Simulation summary

Q: What does r2SCAN give for Ti₆PdPt [No. 200] (+2.25% biaxial strain in the (110) plane, other dimensions held) (remark: without LO-TO splitting)?
A: The ω_max(Γ) is 283 1/cm.

Q: What does optB86b-vdW give for Li₂GaBS₄ [No. 82]?
A: The calculated band gap E_g is 3.0 eV.

Task: estimate the optB88-vdW result for HgZn2S3 [P63mc].
Answer: reciprocal of the direction-averaged inverse hole effective mass 0.315 m_e

Q: What does RS-DDH give for LiI (lithium iodide) [No. 164]?
A: The calculated band gap E_g is 6.5 eV.
Experiment gives LiI (rock salt, Fm-3m) a band gap of 6.1 eV (mostly low-temperature values).

Task: estimate the r2SCAN+SOC result for L12 Fe3Pt [Pm-3m] (+1.5% biaxial strain in the (111) plane).
Answer: electronic DOS in a window of about ±0.2 eV centered on the Fermi energy 0.705 states/eV per atom, maximum site-projected spin moment 3.051 μ_B and highest atom-resolved orbital moment m_L in absolute value 0.082 μ_B
Experimentally, unstrained Fe3Pt (Cu3Au type, Pm-3m) has an ordered moment of 2.7 μB (for Fe, 4.2 K, atomically ordered).

Q: What does HSE06@PBE give for MgZnO₂ [No. 187] (at 4.5 GPa)?
A: The calculated band gap E_g is 3.1 eV.
Experimentally, Mg0.5Zn0.5O (alloy) has a band gap of 4.5 eV (film).

Task: estimate the r2SCAN+D3(BJ)-ATM+SOC result for ThSi2-type yttrium disilicide (+3% uniaxial strain along [100]).
Answer: electronic DOS in a window of about ±0.2 eV centered on the Fermi energy 0.436 states/eV per atom, total energy per atom referenced to zero strain 3.321 meV/atom and uniaxial stress σ (positive in tension) 1.246 GPa

Q: What does HSE06 give for RbBeP [No. 187] (remark: without LO-TO splitting)?
A: The ω_max(Γ) is 601 1/cm.

Q: What does PBEsol give for In₂Se (indium(I) selenide) [No. 63] (on the lattice of In2Te)?
A: The electronic DOS in a window of about ±0.2 eV centered on the Fermi energy is 0.307 states/eV per atom.

Task: estimate the r2SCAN result for CaLaCu₄ [No. 44].
Answer: density 6.284 g/cm³, ⟨d_NN⟩ 2.675 Å, cell length a 4.358 Å, b-axis length 7.146 Å, c 7.350 Å and mean Cu-site bond distance (CN = 10) 2.894 Å

Q: What does MACE-MPA-0 (machine-learned potential) give for Hf₂Ti₃Ir [No. 166]?
A: The frequency of the highest optical mode at Γ in the computed cell is 240.2 1/cm.

Task: estimate the PET-MAD-S 1.6 (machine-learned potential) result for Cu2ZnSiS4 [Pmn21] (+2.25% uniaxial strain along [001]).
Answer: total energy per atom referenced to zero strain 3.961 meV/atom and uniaxial stress σ (positive in tension) 3.127 GPa

Task: estimate the PET-OMAD-S (machine-learned potential) result for AgSnSb [No. 216].
Answer: lowest zone-centre optic mode frequency (negative when imaginary) 72.41 1/cm

Task: estimate the SevenNet-l3i5 (machine-learned potential) result for InMnVBr6 [P312].
Answer: mean atomic volume 32 Å³/atom

Q: What does LDA give for Sc₂SSe₂ [No. 71]?
A: The G_H is 39.32 GPa, the E_VRH is 96.69 GPa, the ν_H is 0.229, the longitudinal sound velocity v_l (polycrystalline) is 5.083 km s⁻¹, the S-wave velocity of the polycrystalline material is 3.012 km s⁻¹ and the Debye temperature from elastic wave velocities is 357.5 K.

Task: estimate the LDA result for ScGaCO [No. 166].
Answer: calculated min. direct gap 1.212 eV

Q: What does HSE06 give for Sr₃PBr₃ [No. 221]?
A: The CBM effective mass is 0.41 m_e.

Q: What does r2SCAN give for Li₂Ga₂SeTe₃ [No. 5] (remark: doubtful)?
A: The CBM effective mass is 0.50 m_e.

Task: estimate the SCAN+rVV10 result for Cd₂MgS₂Se [No. 44].
Answer: mean atomic volume 25 Å³/atom

Task: estimate the LDA result for NbCu [No. 123].
Answer: mean atomic volume 14 Å³/atom

Q: What does LDA give for FeNi₅ [No. 187]?
A: The ΔH_f is 0.0 eV per atom.

Task: estimate the r2SCAN+SOC result for Cr₅Pt [No. 65] (remark: doubtful).
Answer: electronic DOS in a window of about ±0.2 eV centered on the Fermi energy 0.421 states/eV per atom, maximum site-projected spin moment 3.174 μ_B and highest atom-resolved orbital moment m_L in absolute value 0.041 μ_B

Q: What does optB88-vdW give for AgZnSH [No. 166]?
A: The reciprocal of the direction-averaged inverse hole effective mass is 0.535 m_e.

Task: estimate the Tersoff (force field) result for wurtzite gallium(III) nitride [No. 186] (-2.4% uniaxial strain along [1-100]).
Answer: total energy per atom referenced to zero strain 5.292 meV/atom and uniaxial stress σ (positive in tension) -6.186 GPa

Task: estimate the r2SCAN result for Sn5Se4Te [Immm].
Answer: lowest zone-centre optic mode frequency (negative when imaginary) -65.86 1/cm

Q: What does HSE06 give for NbTiGeSi₃ [No. 5]?
A: The electronic DOS in a window of about ±0.2 eV centered on the Fermi energy is 0.189 states/eV per atom.

Q: What does GW (G0W0 from r2SCAN) give for Cs₄RbCuO₂Te [No. 123]?
A: The calculated min. direct gap is 1.727 eV.

Task: estimate the HSE06 result for VP₄ (vanadium tetraphosphide) [No. 15] (-1.6% biaxial strain in the (100) plane).
Answer: mean atomic volume 15 Å³/atom

Task: estimate the PET-OMAD-S (machine-learned potential) result for Sc₂Ni₂Ge [No. 71] (+3% biaxial strain in the (010) plane, other dimensions held) (remark: without LO-TO splitting).
Answer: ω_max(Γ) 247 1/cm

Task: estimate the r2SCAN result for VRu₂Cd [No. 225] (at 10 GPa) (remark: without LO-TO splitting).
Answer: ω_max(Γ) 243 1/cm

Q: What does GFN1-xTB (tight binding) give for SnSi₄C₅ [No. 82]?
A: The mean atomic volume is 12 Å³/atom.

Task: estimate the PBEsol result for LiICl2 [P63/mmc] (remark: doubtful: the cell is unstable against strain in DFT).
Answer: second-order elastic constant C11 26.63 GPa, second-order elastic constant C12 10.16 GPa, second-order elastic constant C13 13.17 GPa, second-order elastic constant C33 99.03 GPa and second-order elastic constant C44 -5.67 GPa